At the vdW-DF level, a neutral Bi-on-Se antisite defect (6-fold site) in BiSb3Se2Te4 [No. 8] (30-atom cell, from the pure elements) (remark: doubtful: it includes the strain energy of another functional's geometry) shows a defect formation energy of 1.85 eV.

According to GGA-PBE, a neutral Li vacancy (next to 6 Li and 4 N) in Li16N8Nb2O [No. 148] (27-atom cell, from the pure elements) has a defect formation energy of 2.70 eV.

At the GGA-PBEsol level, a neutral Sn vacancy in cassiterite (tin dioxide) (24-atom cell, Sn-rich) (remark: doubtful: the run may have ended in a false, metastable or unconverged electronic or spin state) shows a defect formation energy of 12.74 eV.

According to GGA-PBE, a neutral Ag-on-Na antisite (site 1 of 2) in Na3AgS2 [Ibam] (24-atom cell, from the pure elements) (remark: doubtful: it includes the strain energy of another functional's geometry) has a defect formation energy of 1.75 eV.